HSE06 gives La₂Ti₃VO₁₀ in C222, No. 21 a largest unsigned sphere-projected magnetic moment among vanadium sites of 1.96 μ_B and a largest unsigned sphere-projected magnetic moment among titanium sites of 0.16 μ_B.